Computed values

Crystal; Space group; Method; Calculated E_gap [eV]
Ac4NiRhBr2; P2/m; r2SCAN+rVV10; 0.0
Rb2Nb6VCl18; R-3; r2SCAN+U; 1.1
avogadrite (KBF4); -; HSE; 10.6
Ag2MgCl6; P21/c; HSE; 1.4
Cs3IBr2; P-3m1, #164; HSE; 5.0
TiWCu; P4/nmm, #129; r²SCAN; 0.0
K2AgYbCl6; R-3m, #166; r2SCAN+rVV10; 0.1
USnSe3; P21/m, #11; HSE; 1.1
BaAgP; P63/mmc, #194; HSE; 0.8
Sr2BiCuO6; C2/m, #12; HSE; 2.1
Ba3Ag2Zn2Sb4; P-3m1; HSE; 0.0
CePd2GeSi; I4mm; HSE; 0.0
Ca2Pt3Sn; R-3m, #166; HSE; 0.0
C10H10F6N2Ti; Ibam, #72; HSE; 4.5
SrEuBr2F2; P4mm, #99; HSE; 3.4
Tl2GeSe2S; C2/m, #12; HSE; 1.8